Simulation summary

At the r2SCAN on HSE06 geometries level, Si-site Mg complexed with O-site S in alpha-quartz SiO2 (+1 charge state, S = 1/2, symmetry close to C1) (remark: this charge is never the stable one) shows a N↑ − N↓ summed over all Mg atoms of 0.00 electrons, a N↑ − N↓ summed over all O atoms of 0.34 electrons, a N↑ − N↓ summed over all S atoms of 0.65 electrons and a N↑ − N↓ summed over all Si atoms of 0.01 electrons.

According to HSE06, an O monovacancy complexed with H in an interstitial position in monoclinic HfO2 (O site with 3 Hf ligands, mean bond length 2.08 Å, net spin moment 1 μB when the charge is +2 and 0 μB when it is +1, metastable geometry at charge +2) (remark: one charge is never the lowest (negative U); the pair isn't bound at some charges; the host also self-traps holes; such energies were too low in their lab check) has a vertical optical ionization energy, hole to the valence band, initial charge state +2 of 1.26 eV.